DFT results

Crystal, Space group, Case, Functional, Remark, Result
PrAlH₆, "R3̄m, No. 166", electrons in the conduction band, r2SCAN with spin–orbit coupling, -, Seebeck coefficient at 600 K (doping 1e+18 per cm³) -564 μV/K; Seebeck coefficient at 600 K (doping 1e+19 per cm³) -372 μV/K; Seebeck coefficient at 600 K (doping 1e+20 per cm³) -210 μV/K; Seebeck coefficient at 600 K (doping 1e+21 per cm³) -85 μV/K
SrYCuTe₂Se, "Cmcm, No. 63", electrons in the conduction band, HSE06 with spin–orbit coupling, -, Seebeck coefficient at 600 K (doping 1e+18 per cm³) -493 μV/K; Seebeck coefficient at 600 K (doping 1e+19 per cm³) -298 μV/K; Seebeck coefficient at 600 K (doping 1e+20 per cm³) -124 μV/K
Sr3Ga3Ge2SbO14, P321, electrons, HSE06 with spin–orbit coupling, -, Seebeck coefficient at 600 K (doping 1e+18 per cm³) -462 μV/K; Seebeck coefficient at 600 K (doping 1e+19 per cm³) -267 μV/K; Seebeck coefficient at 600 K (doping 1e+20 per cm³) -103 μV/K
Na₂PdH₂, "I4/mmm, No. 139", electrons in the conduction band, r2SCAN with spin–orbit coupling, "The undoped crystal's own electrons and holes change the coefficient by 10 μV/K or more up to 10²⁰ per cm³ at 300 K, up to 10²⁰ at 600 K and up to 10²¹ at 900 K, and the second set's often at heavier doping and lower temperature too. Those values hang on the overlap, and on giving electrons and holes the same relaxation time. r2SCAN can close a real gap. HSE06 gives these bands no gap", Seebeck coefficient at 600 K (doping 1e+18 per cm³) -45 μV/K; Seebeck coefficient at 600 K (doping 1e+19 per cm³) -45 μV/K; Seebeck coefficient at 600 K (doping 1e+20 per cm³) -45 μV/K; Seebeck coefficient at 600 K (doping 1e+21 per cm³) -36 μV/K